DFT results

Task: estimate the r²SCAN result for ordered Mg2In2.5Ga0.5(02-1) surface (P-1, No. 2).
Answer: surface energy σ 0.5 J m⁻²

Task: estimate the GGA-PBEsol result for GaCu2Sr(10-17) surface (R-3m, No. 166).
Answer: surface energy σ 1.0 J m⁻²

Q: What does r²SCAN give for the (11-2) surface of MgAg2Cd2 (C2/m)?
A: The surface energy σ is 0.8 J m⁻².

Q: What does r²SCAN+rVV10 give for TcThBr(0001) surface (R-3m, No. 166)?
A: The surface energy σ is 0.1 J m⁻².

Q: What does r²SCAN give for Ir6Hf2H(111) surface (Fm-3m, No. 225)?
A: The surface energy σ is 2.2 J m⁻².

Task: estimate the r²SCAN result for Mo2Nb3Ta2(10-14) surface (R-3m, No. 166).
Answer: surface energy σ 2.8 J m⁻²

Q: What does r²SCAN+rVV10 give for perovskite strontium tin oxide(101) surface (Pnma, No. 62)?
A: The surface energy σ is 1.5 J m⁻².

Q: What does r²SCAN give for the (411) surface of InGa15N16 (Im-3m) (remark: perhaps lowered by a distortion)?
A: The surface energy σ is 1.3 J m⁻².

Task: estimate the r²SCAN result for the (101) surface of La2SbO2 (I4/mmm).
Answer: surface energy σ 0.6 J m⁻²

Q: What does r²SCAN give for Re2MoTi3(111) surface (Cmmm, No. 65)?
A: The surface energy σ is 2.8 J m⁻².

Q: What does r²SCAN give for ordered TiGe0.5Si1.5(131) surface (C222_1, No. 20)?
A: The surface energy σ is 1.7 J m⁻².

Q: What does r²SCAN give for the (110) surface of Ta5GeB2 (I4/mcm)?
A: The surface energy σ is 3.1 J m⁻².

Q: What does LDA give for Ni2Hf3Si3(001) surface (Cmcm, No. 63) (nonmagnetic calculation)?
A: The surface energy σ is 2.5 J m⁻².

Q: What does r²SCAN give for the (4-1-32) surface of Sr12CaAu7 (R-3)?
A: The surface energy σ is 0.4 J m⁻².

Task: estimate the r²SCAN result for CrSr16Si7O32(001) surface (P1, No. 1).
Answer: surface energy σ 1.0 J m⁻²

Q: What does r²SCAN+rVV10 give for CdCu2SiSe3S(110) surface (Pmn2_1, No. 31)?
A: The surface energy σ is 0.4 J m⁻².

Task: estimate the r²SCAN result for Al4Co2Mn(01-12) surface (R-3m, No. 166).
Answer: surface energy σ 2.0 J m⁻²

Q: What does r²SCAN give for the (111) surface of ZrRhAs (F-43m) (remark: may be polar)?
A: The surface energy σ is 1.9 J m⁻².

Task: estimate the r²SCAN result for the (131) surface of B33 HfPt (Cmcm).
Answer: surface energy σ 2.0 J m⁻²

Task: estimate the r²SCAN result for the (01-12) face of Ba3ZnNb2O9 (barium zinc niobium oxide) (P-3m1, No. 164) (remark: may be polar).
Answer: surface energy σ 1.4 J m⁻²

Q: What does r²SCAN give for Pb2B2O5(011) surface (P1, No. 1)?
A: The surface energy σ is 0.6 J m⁻².

Task: estimate the r²SCAN+rVV10 result for Cs3GeTe3(101) surface (C2/c, No. 15) (remark: perhaps lowered by a distortion).
Answer: surface energy σ 0.3 J m⁻²

Task: estimate the r²SCAN+rVV10 result for CuBaSb2(201) surface (P4/nmm, No. 129).
Answer: surface energy σ 0.6 J m⁻²

Q: What does r²SCAN give for the (10-10) surface of Ba7CaPt8Te8O48 (P312) (remark: may be polar)?
A: The surface energy σ is 1.3 J m⁻².

Task: estimate the r²SCAN result for the (311) surface of sulvanite-type Cu3TaS4 (P-43m) (remark: may be polar).
Answer: surface energy σ 0.7 J m⁻²

Task: estimate the r²SCAN result for ordered Zr0.5Ti0.5Si(121) surface (Pmn2_1, No. 31).
Answer: surface energy σ 1.8 J m⁻²

Q: What does r²SCAN give for Ni2ScSi2(103) surface (I4/mmm, No. 139) (nonmagnetic calculation)?
A: The surface energy σ is 1.6 J m⁻².

Q: What does r²SCAN+rVV10 give for SnAu2Sc2(221) surface (P4/mbm, No. 127)?
A: The surface energy σ is 1.5 J m⁻².

Q: What does r²SCAN give for Ta11BiCa8O38(11-1) surface (P2, No. 3) (remark: may be polar)?
A: The surface energy σ is 1.1 J m⁻².

Q: What does r²SCAN give for Rh3Fe4(20-25) surface (R-3m, No. 166)?
A: The surface energy σ is 2.3 J m⁻².

Task: estimate the r²SCAN+rVV10 result for the (11-20) surface of SrAlGeH (P3m1).
Answer: surface energy σ 1.1 J m⁻²

Q: What does r²SCAN+rVV10 give for CrHg11Mg4S16(110) surface (I-42m, No. 121) (remark: perhaps lowered by a distortion)?
A: The surface energy σ is 0.6 J m⁻².